Relaxed structures from a DFT study of SiH2Cl2 adsorbed on Ni/Si-terminated NiSi(111) precovered with 7.8 Ni per nm²

They can include metastable forms and reference structures, such as a clean host or a free molecule. Learned potentials proposed many of the starting structures, and made any amorphous part.

A slab (Cl2H2Ni51Si49), relaxed in rev-vdW-DF2 with the first 51 atoms held:
104
Lattice="12.2077 0 0 -3.6401 9.4845 0 0 0 25" pbc="T T F"
Si 10.925 0.632 6
Si 5.643 3.794 6
Si 0.36 6.955 6
Ni 10.224 2.833 6.214
Ni 4.942 5.995 6.214
Ni -0.341 9.156 6.214
Si 5.426 0.475 6.349
Si 0.144 3.637 6.349
Si 7.069 6.798 6.349
Si 1.746 1.488 6.425
Si 8.671 4.65 6.425
Si 3.389 7.811 6.425
Ni 3.874 2.291 6.56
Ni -1.409 5.453 6.56
Ni 5.516 8.614 6.56
Si 8.455 1.331 6.774
Si 3.172 4.492 6.774
Si -2.11 7.654 6.774
Ni 6.365 2.25 7.511
Ni 1.083 5.412 7.511
Ni 8.008 8.573 7.511
Ni -0.119 1.743 7.78
Ni 6.806 4.905 7.78
Ni 1.523 8.066 7.78
Si 9.998 2.662 8.517
Si 4.716 5.824 8.517
Si -0.567 8.985 8.517
Ni 2.372 1.702 8.731
Ni 9.297 4.863 8.731
Ni 4.015 8.025 8.731
Si 6.102 0.357 8.942
Si 4.499 2.505 8.866
Si 0.82 3.518 8.942
Si -0.783 5.667 8.866
Si 7.745 6.68 8.942
Si 6.142 8.828 8.866
Ni 8.229 1.16 9.077
Ni 2.947 4.321 9.077
Ni -2.336 7.483 9.077
Si 0.603 0.2 9.291
Si 7.528 3.361 9.291
Si 2.246 6.522 9.291
Ni 10.721 1.119 10.028
Ni 5.438 4.28 10.028
Ni 0.156 7.441 10.028
Ni 4.236 0.612 10.296
Ni -1.046 3.773 10.296
Ni 5.879 6.934 10.296
Si 2.147 1.531 11.033
Si 9.072 4.692 11.033
Si 3.789 7.854 11.033
Ni 6.725 0.576 11.234
Ni 1.449 3.744 11.229
Ni 8.365 6.901 11.263
Si 8.863 1.364 11.439
Si 5.216 2.391 11.42
Si 3.583 4.535 11.44
Si -0.082 5.551 11.437
Si -1.707 7.702 11.43
Si 6.851 8.709 11.409
Ni 0.411 0.051 11.616
Ni 7.341 3.205 11.627
Ni 2.043 6.366 11.627
Si -0.333 2.24 11.772
Si 6.564 5.398 11.804
Si 1.287 8.556 11.793
Ni 9.752 3.126 12.619
Ni 4.466 6.303 12.59
Ni -0.792 9.469 12.572
Ni 3.36 2.567 12.718
Ni 4.998 8.878 12.72
Ni -1.964 5.736 12.755
Si 6.435 0.3 13.508
Si 1.167 3.478 13.513
Si 8.14 6.557 13.577
Ni 7.481 8.774 13.627
Ni 5.796 2.521 13.67
Ni 0.476 5.7 13.695
Si 9.633 0.947 14.04
Ni -0.498 1.896 13.959
Ni 6.379 5.086 14.004
Si -1.016 7.433 13.997
Ni 1.115 8.256 14.005
Si 0.972 0.147 14.075
Si 7.862 3.391 14.103
Si 4.288 4.183 14.061
Si 2.566 6.499 14.09
Si -1.131 4.218 14.298
Si 4.179 1.072 14.405
Si 5.83 7.361 14.384
Ni 2.11 1.968 14.821
Ni 3.762 8.279 14.815
Ni 7.68 1.29 15.034
Ni 2.356 4.477 15.115
Ni 9.055 5.142 15.14
Ni -2.901 7.674 15.197
Ni 9.701 2.777 15.286
Ni 4.354 5.974 15.356
Ni -0.882 9.166 15.392
H 9.995 2.346 16.79
Cl 8.78 6.582 17.03
Si 9.698 4.009 17.1
Cl -0.692 4.567 17.944
H 8.726 3.897 18.217

A slab (Cl2H2Ni51Si49), relaxed in rev-vdW-DF2 with the first 51 atoms held:
104
Lattice="12.2077 0 0 -3.6401 9.4845 0 0 0 25" pbc="T T F"
Si 10.925 0.632 6
Si 5.643 3.794 6
Si 0.36 6.955 6
Ni 10.224 2.833 6.214
Ni 4.942 5.995 6.214
Ni -0.341 9.156 6.214
Si 5.426 0.475 6.349
Si 0.144 3.637 6.349
Si 7.069 6.798 6.349
Si 1.746 1.488 6.425
Si 8.671 4.65 6.425
Si 3.389 7.811 6.425
Ni 3.874 2.291 6.56
Ni -1.409 5.453 6.56
Ni 5.516 8.614 6.56
Si 8.455 1.331 6.774
Si 3.172 4.492 6.774
Si -2.11 7.654 6.774
Ni 6.365 2.25 7.511
Ni 1.083 5.412 7.511
Ni 8.008 8.573 7.511
Ni -0.119 1.743 7.78
Ni 6.806 4.905 7.78
Ni 1.523 8.066 7.78
Si 9.998 2.662 8.517
Si 4.716 5.824 8.517
Si -0.567 8.985 8.517
Ni 2.372 1.702 8.731
Ni 9.297 4.863 8.731
Ni 4.015 8.025 8.731
Si 6.102 0.357 8.942
Si 4.499 2.505 8.866
Si 0.82 3.518 8.942
Si -0.783 5.667 8.866
Si 7.745 6.68 8.942
Si 6.142 8.828 8.866
Ni 8.229 1.16 9.077
Ni 2.947 4.321 9.077
Ni -2.336 7.483 9.077
Si 0.603 0.2 9.291
Si 7.528 3.361 9.291
Si 2.246 6.522 9.291
Ni 10.721 1.119 10.028
Ni 5.438 4.28 10.028
Ni 0.156 7.441 10.028
Ni 4.236 0.612 10.296
Ni -1.046 3.773 10.296
Ni 5.879 6.934 10.296
Si 2.147 1.531 11.033
Si 9.072 4.692 11.033
Si 3.789 7.854 11.033
Ni 6.734 0.587 11.233
Ni 1.446 3.732 11.247
Ni 8.37 6.901 11.255
Si 8.867 1.375 11.438
Si 5.196 2.393 11.432
Si 3.577 4.533 11.44
Si -0.064 5.544 11.425
Si -1.694 7.683 11.446
Si 6.85 8.708 11.403
Ni 0.414 0.028 11.588
Ni 7.331 3.207 11.628
Ni 2.05 6.371 11.636
Si -0.354 2.228 11.787
Si 6.585 5.405 11.803
Si 1.311 8.563 11.767
Ni 9.759 3.136 12.584
Ni 4.49 6.294 12.574
Ni -0.798 9.467 12.622
Ni -1.927 5.699 12.716
Ni 5.007 8.89 12.72
Ni 3.324 2.575 12.771
Si 6.449 0.278 13.511
Si 1.155 3.44 13.537
Si 8.128 6.655 13.575
Ni 7.429 8.833 13.636
Ni 5.807 2.512 13.669
Ni 0.514 5.653 13.683
Ni 1.125 8.205 13.94
Si 0.941 0.192 13.953
Ni -0.549 1.923 13.982
Si 4.331 4.213 14.036
Ni 6.423 5.102 14.011
Si -1.021 7.297 14.04
Si 9.58 1.012 14.077
Si 7.88 3.363 14.091
Si 2.602 6.498 14.079
Si 4.194 1.086 14.361
Si -1.118 4.206 14.4
Si 5.822 7.372 14.39
Ni 3.778 8.288 14.838
Ni 2.056 1.953 14.915
Ni 9.061 5.155 14.877
Ni 7.642 1.319 15.091
Ni 2.398 4.473 15.088
Ni -2.93 7.789 15.222
Ni -0.797 9.104 15.291
Ni 9.637 2.811 15.362
Ni 4.372 5.979 15.372
H 8.598 8.187 16.673
H -0.415 9.222 16.785
Si -2.156 8.929 17.011
Cl 0.981 1.532 17.21
Cl -1.903 8.226 18.933
